At the r2SCAN+rVV10 level, the reaction N-H* + N-Ta(NMe2)4* → (N)2Ta(NMe2)3* + HNMe2 (later ligand exchange; following N-H* + Ta(NMe2)5 → N-Ta(NMe2)4* + HNMe2; the grafted Ta is bonded to one NH of the surface) on β-Si3N4(0001) with 6.0 NH2 and 6.0 NH per nm² (1.50 nm² cell) (remark: not checked against measurements; may be largely strain) shows a reaction energy ΔE with the products at infinite separation of 0.96 eV, a surface reaction energy before desorption of the gaseous product of 0.67 eV and an energy cost of releasing the product molecule from the surface into the gas phase of 0.29 eV.
According to DFT-PBEsol, cobalt atoms randomly occupying aluminum lattice sites in Al in Fm-3m (12.0 per 100 lattice sites, begun with parallel moments) has an estimated relative weight of Al states in the Fermi-level PDOS of 37 % and an estimated relative weight of Co states in the Fermi-level PDOS of 63 %.
According to DD-PBE0 on HSE06 geometries, Sn at the Zr position in monoclinic ZrO2 in P21/c (charge -1, spin 1/2, about C1 symmetry, nucleus: O with 3 Zr at 2.12 to 2.21 Å, 2.53 Å from the atom with the most spin) (remark: this charge is never the stable one) has a ¹⁷O hyperfine coupling (Axx + Ayy + Azz)/3 of -30.7 MHz, an electron–nuclear dipolar coupling constant T for ¹⁷O (A∥ = A_iso + 2T) of -5.34 MHz, a ¹⁷O quadrupole coupling constant of 0.90 MHz and a Voronoi spin population of the atom of 0.045 electrons.
At the optB86b-vdW on r2SCAN geometries level, Nb on Mo's site in Mo3Si in Pm-3n (rich limits set by the pure elements or spontaneous vacancies, ignoring other compounds) (remark: not checked against measurements) shows a solution energy of Nb under Mo-rich conditions, relative to bulk Nb of -0.35 eV and a solution energy of Nb under Si-rich conditions, relative to bulk Nb of -0.75 eV.
At the PBEsol on HSE06 geometries level, Al at the Si position complexed with Al at the Si position in sinoite (Si2N2O) (charge 0, spin 1, about C1 symmetry, nucleus: Al with 1 O at 1.70 Å and 3 N at 1.81 to 1.87 Å, part of the defect, 1.87 Å from the atom with the most spin) shows an aluminum-27 nuclear quadrupole coupling eQV_zz/h of 5.07 MHz and a Voronoi spin population of the atom of -0.001 electrons.
At the DFT (LDA) level, the antipolar Pbca phase of Hf0.5Zr0.5O2 with Pr substituted on 6.25% of the cation sites and 1.56% of the O sites vacant for charge compensation (stress-free, one quasi-random Hf15Zr15Pr2O63 cell) (remark: not checked against measurements) shows an energy relative to the polar o-phase (Pca2_1) of -10.1 meV per formula unit.
At the DFT-HSE06 level, Si_Al defect near the interface between amorphous Al2O3 and the amorphous SiO2 beneath it (4.9 Å into the amorphous Al2O3 from interface 2, at a site bonded to 5 O) (remark: one site in one model; a metastable level; includes a wider rearrangement of the stack; not converged with the cell's size; this method missed its lab check; includes rebonding) shows a vertical transition level relative to the a-Al2O3 valence band maximum, q = 0 → -1 of 5.87 eV, a Franck-Condon relaxation energy in charge state -1 after the vertical transition from 0 of 1.49 eV, a vertical transition level relative to the a-Al2O3 valence band maximum, q = -1 → 0 of 2.48 eV, a Franck-Condon relaxation energy in charge state 0 after the vertical transition from -1 of 1.90 eV and a ΔQ (0/-1) of 6.1 amu^½ Å.
At the DFT-r2SCAN level, cleavage fracture along a (001) sheet of H_i defects in MoSi2 in I4/mmm (C11b structure, 2.44 H per nm² or 1 per 4 primitive cells of the plane, neutral cell, cut between atomic planes 1.33 Å apart, with Si outermost on both sides) shows an unrelaxed separation energy at an opening displacement of 2.2 Å of 4.514 J m-2 and an unrelaxed cleavage energy at full separation of 4.851 J m-2.
According to r2SCAN+rVV10, a C atom (in CF2; bonded to 2 F, and to O and Si of the surface) of reacted CF2 (inserted into a surface Si-O bond) on F-terminated amorphous SiO2 (4.1 F nm⁻²) (coverage 0.69 per nm²) (remark: one small patch, and a learned potential made the glass; the surface is metastable, as it has a lower form; other products may be lower) has a minimum C–F bond length of 1.37 Å, a distance from C to its farthest bonded F neighbor of 1.39 Å, a carbon–oxygen bond distance to the surface of 1.35 Å, a carbon–silicon bond distance to the surface of 1.92 Å and a z − z(top heavy atom of the adsorbate-free surface) of -1.8 Å.
At the PBEsol on HSE06 geometries level, Ca at the Ga position complexed with a N monovacancy in GaN (charge +1, spin 1/2, about Cs symmetry) shows a total calcium spin population of 0.12 electrons, a total gallium spin population of 0.52 electrons and a total nitrogen spin population of 0.36 electrons.
At the optB88-vdW//rev-vdW-DF2 level, HCOO on EtCp-precovered Ir(211) (1.6 EtCp/nm²) (1.82 nm² cell) (remark: the same calculation in rev-vdW-DF2 missed its lab check on clean surfaces) shows a formation energy relative to H2O(g), CH4(g) and H2(g) of 0.31 eV.
At the optB88-vdW on rev-vdW-DF2 geometries level, an ordered monolayer of the sulfonic acid C6H6O3S (R-SO3H → RSO3* + ½ H2, R = phenyl) on bare Mo(110) substrate (remark: not checked against measurements; a small difference, which magnifies errors) shows a ΔE_rxn per additional molecule for a coverage change from 3.58 to 4.09 nm⁻² (exothermic if negative) of -4.2 eV and a ΔE_rxn per additional molecule for a coverage change from 4.09 to 4.77 nm⁻² (exothermic if negative) of -3.5 eV.
At the r2SCAN-D4/SMD//B3LYP-D4 level, the aqueous cleavage of the Si-O bond of SiF3-OAl(OH)3⁻ (a cluster model of a silicate of Al) by water (3 further explicit waters, in pure water, associative path) (remark: this method missed its lab check; includes the metal's uptake of water; the metal may hold too few waters; forms with a further bridge, which can be much lower, were left out) shows a reactant-complex free energy at 25 °C, referenced to the free reactants of -0.2 kJ mol⁻¹, a free energy of the Si–O bond-forming transition state TS1 relative to the isolated reactants at 25 °C of 14.9 kJ mol⁻¹, a G(first intermediate, adduct) − G(separated reactants) at 25 °C of 4.7 kJ mol⁻¹, a Gibbs free energy of the second transition state (H transfer) relative to the separated reactants at 25 °C of 15.1 kJ mol⁻¹, a Gibbs free energy of the second intermediate (adduct) relative to the separated reactants at 25 °C of -1.5 kJ mol⁻¹ and a Gibbs energy ΔG of transition state 3 (hydrogen transfer step) with respect to infinitely separated reactants at 25 °C of 3.9 kJ mol⁻¹.
According to r2SCAN+rVV10, the removal of one surface atom as WOF4(g) on tungsten (110) surface with a half-monolayer (2×1) oxygen overlayer in threefold hollow sites, after adsorption of 3.5 fluorine atoms per square nanometer (1.13 nm² cell) (remark: not checked against measurements; an upper bound) has a lowest removal energy found among the sites, with any ligands supplied by the surface of 7.44 eV.
According to transition-state theory on rev-vdW-DF2//r2SCAN+rVV10, the reaction Fe(CO)5 → Fe(CO)4* + CO (neutral ligand's displacement) on hydroxylated α-Al2O3(0001) with 15.3 bridging OH/nm² (1.37 nm² cell) (remark: not checked against measurements) has a log10 of the surface reaction rate constant in s⁻¹, starting from the adsorbed state, at 300 °C of -1.6 and a log10 of the surface reaction rate constant in s⁻¹, starting from the adsorbed state, at 400 °C of 0.7.
At the level of a mean-field microkinetic model on optB88-vdW//rev-vdW-DF2 (worse than guessing on published processes), thermal TiI4/SiH2Cl2 ALD of TiSi2 on C54-TiSi2(131) with Si/Ti termination (a < b < c setting) (doses: 10 Pa for 2 s then 100 Pa for 10 s, with 5 s purges) (remark: this model missed its lab check; some by-products' volatility is assumed; saturation is unsure, as dense layers rebuild the surface; no growth of TiSi2; that may be false, as this functional puts deposition too far uphill) shows a net Si gain per ALD cycle at a substrate temperature of 100 °C of 0.00 atoms/nm², a net Ti gain per ALD cycle at a substrate temperature of 100 °C of 0.00 atoms/nm², a net Si gain per ALD cycle at a substrate temperature of 200 °C of 0.00 atoms/nm² and a net Ti gain per ALD cycle at a substrate temperature of 200 °C of 0.00 atoms/nm².
At the rev-vdW-DF2//r2SCAN+rVV10 level, the reaction HF(g) → HF(surface, split or whole) on H-terminated 4H-SiC(000-1) (one H per top C atom) after adsorption of 4.1 HF per nm² (0.98 nm² cell) (remark: r2SCAN+rVV10 missed its lab check on metals; a rebuilt layer, which a real surface needn't reach; on the hexagonally stacked one of this polytype's two terraces) shows a ΔEr averaged over coverage from 0 to this value of -1.08 eV and a mean reaction energy between 3.1 nm⁻² and this coverage of -0.80 eV.
At the HSE06 on r2SCAN+rVV10 geometries level, rock salt AlN with Ca on 25% of the cation sites and Sn on 25% of the cation sites (stress-free, one quasi-random Al24Ca12Sn12N48 cell) (remark: this method missed its lab check) shows a calculated energy gap (counting any defect levels) of 3.2 eV.
At the optB88-vdW//rev-vdW-DF2 level, O3 adsorbed on Ru(0001) precovered with 1.3 chd per nm² (1.59 nm² cell, chd: 1,3-cyclohexadiene) (remark: the same calculation in rev-vdW-DF2 missed its lab check on clean surfaces; includes a transfer of charge that depends on the cell, and is probably overstated; an adsorbed state may be short-lived; only a state on top of the layer, and a chemisorbed one may have been missed; it may split as it lands; the search may have missed a lower arrangement of the layer) shows an adsorption energy E_ads (negative = bound) of -0.96 eV.
According to r2SCAN on HSE06 geometries, B at a substitutional site complexed with Te at a substitutional site in Si (charge 0, spin 1/2, about Cs symmetry, nucleus: Si with 4 Si at 2.36 Å, 8.13 Å from the atom with the most spin) (remark: the cell is far too small for this state; sensitive to the k-mesh) has a Voronoi spin population of the atom of 0.005 electrons.
According to detailed balance with unit sticking on rev-vdW-DF2, AlH2Cp adsorbed on Al-terminated NiAl(100) (remark: this method missed its lab check on binding energies; an adsorbate's ring lies on the surface, and has nearly left its metal) has a log10(kd/s⁻¹) for desorption at 200 °C of -16.6, a log10(kd/s⁻¹) for desorption at 300 °C of -10.2 and a log10(kd/s⁻¹) for desorption at 400 °C of -5.7.
According to HSE06 on r2SCAN geometries, an O atom (bonded to 1 In and 2 Ga; 3.69 Å from the defect) at interstitial H (charge +1; as a hydroxyl; nearest metals Ga at 2.4 Å, Ga at 2.7 Å, Ga at 2.7 Å, Ga at 3.4 Å and In at 3.5 Å) in non-crystalline In–Ga–Zn oxide with [In]:[Ga]:[Zn] = 2:3:1 (remark: such values missed their lab check; a learned potential made the glass; the sign means little, as η is near 1) has a C_Q(¹⁷O) of 4.50 MHz.
According to PBE0-D3(BJ)//ωB97X-D3(BJ), the homogeneous gas-phase ligand metathesis ReCl5 + SiH3N(CH3)2 → Re(N(CH3)2)Cl4 + SiH3Cl (remark: not checked against measurements; strong spin-orbit coupling is left out) has a molar reaction enthalpy ΔrH at T = 298 K of -100.9 kJ mol⁻¹.
According to rev-vdW-DF2, RuCl2(CO)3 on Al-terminated RuAl(100) with 14.9 preadsorbed Al atoms per nm² (1.07 nm² cell) (remark: it may split as it lands; the layer is metastable) has a d_min(Ru–Al), adsorbate Ru to surface Al of 2.39 Å, a d_min(C–Al), adsorbate C to surface Al of 2.04 Å, a d_min(O–Al), adsorbate O to surface Al of 1.82 Å, a d_min(Cl–Al), adsorbate Cl to surface Al of 2.23 Å, a longest Ru–C bond in the adsorbed species of 2.30 Å and a longest C–O bond in the adsorbed species of 1.50 Å.